With HSE12s, we obtain for CuBaSO (space group Pmmm, #47) a volume of 20.1 Å³ per atom. Calculations on PtHf2S2Se4 (space group Cm, #8) with rev-vdW-DF2 yield a mean electron mass of 1.39 electron masses. Calculations on V4Mo2MnFe (space group Pmm2) with DFT-PBEsol yield an energy of formation of -0.17 eV per atom. With hybrid DFT (HSE06), we obtain for a substitutional K impurity at the Rb site (4-fold site) in PdRb2O2 (space group Cmc2_1, #36) (1 in 12) a calculated widest gap near the Fermi level of 3.106 eV and a calculated gap between filled and empty levels of 3.106 eV. Calculations on GaAl3P3Bi (space group Cm, #8) with DFT-PBEsol yield a volume of 22.8 Å³ per atom. With DFT (r2SCAN), we obtain for a substitutional As impurity at the Cu site in NiAs-type CuSn (25% As) a lattice constant a of 4.178 Å, a lattice constant c of 5.401 Å, a mean distance from the doped site to its 8 nearest neighbours of 2.940 Å and a change in volume per atom of 9.843 %. With DD-RSH-CAM, we obtain for Si substituting for S in β-GaS (space group P63/mmc) (1 in 16) a calculated gap between filled and empty levels of 1.135 eV. With DFT-PBEsol, we obtain for Mg5BeNiO8 (space group Immm) a shear modulus (Hill average) of 100.2 GPa, a Young's modulus (Hill average) of 246.2 GPa, a highest zone-centre vibration of the computed cell of 632.9 cm⁻¹, a Poisson's ratio (Hill average) of 0.229, a longitudinal speed of sound in a polycrystal of 8.631 km/s and a transverse speed of sound in a polycrystal of 5.120 km/s. Calculations on Ag4Cu4Rh (space group I4/mmm, #139) with DFT-PBEsol yield a volume of 14.0 Å³ per atom. Calculations on the Ti3Ge (110) surface (space group Cmcm, #63) (10.0 Å film) with MACE-MPA-0 (machine-learned potential) yield a surface energy of 2.00 J/m². With hybrid DFT (HSE06), we obtain for CuSr2 (space group Pnma, #62) a density of states within about 0.4 eV of the Fermi level of 0.696 states/eV per atom. With optB88-vdW, we obtain for a 2D sheet of Mo2Se3Te (space group C2/m, #12) (1 layer) a hole mass (harmonic mean over directions) of 0.725 m_e. With r2SCAN+SOC, we obtain for the Cu2RhBa (11-20) surface (space group R3m, #160) (6.4 Å film) a work function of 3.06 eV. With DFT (LDA), we obtain for a substitutional N impurity at the P site (site 1 of 2) in Ga4P2AsSb (space group P222_1, #17) (1 in 8) a calculated gap between filled and empty levels of 0.000 eV. With vdW-DF3-opt1, we obtain for a substitutional I impurity at the Se site (site 1 of 3) in La8As3Se5 (space group R-3m, #166) (1 in 10) (remark: doubtful: it includes the strain energy of another functional's geometry) a substitution energy of 1.59 eV. Calculations on the IrLi2Na2O4 (001) surface (space group C2/m, #12) (18.0 Å film) with mTASK yield a largest spin moment on one atom of 0.663 μB.